First-principles data

With r2SCAN, we obtain for N on Si's site with added H near the interface of pseudomorphic Si0.5Ge0.5 on Si(001) (in the silicon, 3.1 Å away from interface 1) (remark: one site in one model; not checked against measurements) a binding energy (positive if bound) relative to interstitial H 6.8 Å into the Si (Fermi level at the VBM of Si0.5Ge0.5) of 2.15 eV, a binding energy (positive if bound) relative to interstitial H 6.8 Å into the Si (Fermi level at mid-gap of Si0.5Ge0.5) of 2.05 eV and a binding energy (positive if bound) relative to interstitial H 6.8 Å into the Si (Fermi level at the CBM of Si0.5Ge0.5) of 1.63 eV.